Computed values

r²SCAN+U+rVV10 run on MnAmI₆ (space group C2/m) finished: states at the Fermi level per eV per atom of its element (Mn 3d) = 0.13, states at the Fermi level per eV per atom of its element (Am 6d) = 0.019, states at the Fermi level per eV per atom of its element (Am 5f) = 0.36, states at the Fermi level per eV per atom of its element (I 5p) = 0.42
r²SCAN run on La₄IrAl (space group F4̄3m), iridium-193 Mössbauer spectra finished: isomer shift against Ir metal (Ir) = 2.82 mm/s
r²SCAN+U run on Pu₃Br₃F₅ (space group P6̄2m) finished: volume = 24.8 Å³ per atom
r²SCAN run on Ta₁₄WMo (space group P4/mmm) finished: colour CIELAB (L*) = 72, colour CIELAB (a*) = 3, colour CIELAB (b*) = -3, colour CIELAB (C*) = 4
r²SCAN+rVV10 run on LiSrPuCl6 (space group P-31c) finished: sizes of spin moments (with spin-orbit coupling, Pu) = 4.54 μB, net spin moment (with spin-orbit coupling) = 4.86 μB per formula unit
r²SCAN + SOC run on Sr(AsF₆)₂ (space group Pm3̄m) finished: r2SCAN gap with the coupling = 5.78 eV
r²SCAN+rVV10 run on C₁₄H₁₆FN₅O₃ (space group P1̄) finished: mean Bader charge (C) = 0.40 e, mean Bader charge (H) = 0.21 e, mean Bader charge (O) = -1.22 e, mean Bader charge (N) = -0.92 e, mean Bader charge (F) = -0.70 e
r²SCAN run on MgPtAuIn (space group F4̄3m) finished: states at Fermi level with spin-orbit coupling = 0.29 per eV per atom
r²SCAN+rVV10 run on C9H11FN2O5 (space group P21) finished: distance to the next valence band = 0.00 eV
r²SCAN run on KEr₂Cu₃Se₅ (space group Cmcm) finished: distance to the next valence band = 0.07 eV
r²SCAN run on CuNiSbS₄ (space group Imma) finished: electron density of states mass = 0.61 m_e, effective density of conduction states at 300 K = 1.2e+19 per cm³, distance to the next conduction band of its spin = 0.02 eV, hole mass = 1.2 m_e, hole density of states mass = 2.0 m_e, effective density of valence states at 300 K = 7e+19 per cm³
r²SCAN+rVV10 run on C₁₄H₈ClCuN₄ (space group P2/c) finished: quadrupole coupling size (Cl) = 13.4 MHz, highest NQR line (Cl) = 7.63 MHz
r²SCAN run on SrCoAl₄ (space group Pmma) finished: reflectance (450 nm) = 53 %, reflectance (550 nm) = 54 %, reflectance (633 nm) = 55 %, reflectance (650 nm) = 55 %
r²SCAN+rVV10 run on Pb2Zr3S8 (space group C2/m) finished: field gradient Vzz (Pb) = 9.69 ×10²¹ V/m², field gradient's asymmetry (Pb) = 0.95
r²SCAN run on LiBeB14 (space group Imma) finished: reflectance (450 nm) = 21 %, reflectance (550 nm) = 15 %, reflectance (633 nm) = 15 %, reflectance (650 nm) = 16 %
r²SCAN+rVV10 run on InGa₅As₄ (space group R3m) finished: unscreened plasma energy of free electrons = 2.90 eV, least unscreened plasma energy over polarisations = 0.43 eV, lowest plasmon = 14.92 eV, interband onset = 0.52 eV, sunlight absorbed by an opaque piece = 63 %, daylight through a 10 nm film = 40 %
r²SCAN run on HfTiCSe (space group P6₃mc) finished: interband ε2 (0.5 eV) = 46, interband ε2 (0.75 eV) = 39, interband ε2 (1 eV) = 35, interband ε2 (1.25 eV) = 29, interband ε2 (1.5 eV) = 19, interband ε2 (2 eV) = 9.5
r²SCAN run on LaPtAlGe (space group Cmcm) finished: states at Fermi level with spin-orbit coupling = 0.59 per eV per atom
r²SCAN+U run on FePO4 (space group Pna21) finished: mean electron effective mass = 42.00 electron masses
r²SCAN run on MgZr₅Ir₆ (space group Immm) finished: mean Bader basin volume (Mg) = 5.1 Å³, mean Bader basin volume (Zr) = 12.4 Å³, mean Bader basin volume (Ir) = 23.3 Å³
r²SCAN + SOC run on Ba₃CeSn₂O₉ (space group P3̄m1) finished: valence spin splitting = 0.00 meV, valence spin splitting coefficient α = 0.00 eV Å, conduction spin splitting = 0.00 meV, conduction spin splitting coefficient α = 0.00 eV Å
r²SCAN run on NbNi2Ir (space group Pmmn) finished: states at the Fermi level = 0.40 per eV per atom
r²SCAN run on ScAu (space group Pnma) finished: width of hyperbolic range = 0.00 eV, mean interband ε2 from 800 to 2500 nm = 36
r²SCAN run on SrRuAsF (space group P4/nmm) finished: quadrupole coupling size (Ru) = 46.0 MHz, highest NQR line (Ru) = 13.8 MHz, field gradient Vzz (As) = -6.04 ×10²¹ V/m², field gradient's asymmetry (As) = 0.00, quadrupole coupling size (As) = 45.4 MHz, highest NQR line (As) = 22.7 MHz